First-principles data

Q: What does r²SCAN give for the (10-10) surface of CaIn2 (P63/mmc) (ending in half a plane of Ca over In)?
A: The surface energy is 0.90 J/m².

Q: What does r²SCAN give for the (01-12) surface of KIrF6 (R-3) (ending in F over F)?
A: The surface energy is 0.16 J/m².

Q: What does r²SCAN+rVV10 give for LaYTe3(021) surface (Cmcm, No. 63) (a half-occupied layer of Y termination above Te)?
A: The surface energy is 0.63 J/m².

Q: What does r²SCAN+U give for BaMn2O3(011) surface (Immm, No. 71) (a half-occupied layer of Ba termination above O)?
A: The surface energy is 0.84 J/m².

Task: estimate the r²SCAN result for ScRhAu2(100) surface (P4/mmm, No. 123) (a half-occupied layer of RhAu termination above ScAu).
Answer: surface energy 1.78 J/m²

Q: What does r²SCAN give for Sc3RuRh2Ge3(010) surface (Amm2, No. 38) (Sc termination above Ge)?
A: The surface energy is 2.10 J/m².

Task: estimate the r²SCAN result for orthorhombic CaGe2O5(100) surface (2 O termination above Ca).
Answer: surface energy 1.19 J/m²

Q: What does r²SCAN give for CoV2S4(110) surface (C2/m, No. 12) (S termination above V)?
A: The surface energy is 0.73 J/m².

Task: estimate the r²SCAN result for Bi2SiO5(310) surface (Cmc2_1, No. 36) (O termination above O).
Answer: surface energy 0.76 J/m²

Q: What does r²SCAN give for Y6Ag5Au(010) surface (Cmmm, No. 65) (Ag termination above Y2Ag)?
A: The surface energy is 1.09 J/m².

Q: What does r²SCAN give for Pd5In3(010) surface (Pbam, No. 55) (a half-occupied layer of PdIn termination above Pd)?
A: The surface energy is 1.29 J/m².

Task: estimate the r²SCAN result for LaCoAl4(001) surface (Pmma, No. 51) (La termination above 2 Al).
Answer: surface energy 1.18 J/m²